amorphous indium gallium zinc oxide with an atomic ratio of In:Ga:Zn = 1:1:4, Zn atom (bonded to 4 O; to 5 O without the defect; 2.39 Å from the defect) at an O vacancy (charge +2; the missing O was bonded to 2 In and 2 Zn; nearest metals Zn at 2.4 Å, In at 2.4 Å, In at 2.4 Å, Zn at 2.9 Å and Zn at 3.4 Å) / LAK on r2SCAN geometries (remark: such values missed their lab check; a learned potential made the glass) / quadrupole coupling C_Q of ⁶⁷Zn 15.6 MHz
amorphous InGaZnO$_{4}$ quenched at 3 K/ps, Zn atom (bonded to 4 O; to 5 O without the defect; 2.52 Å from the defect) at an O vacancy (charge 0; the missing O was bonded to 1 In, 1 Ga and 2 Zn; nearest metals Ga at 1.6 Å, Zn at 1.9 Å, Zn at 2.5 Å, In at 2.5 Å and Ga at 3.5 Å) / LAK on r2SCAN geometries (remark: such values missed their lab check; a learned potential made the glass) / quadrupole coupling C_Q of ⁶⁷Zn -30.7 MHz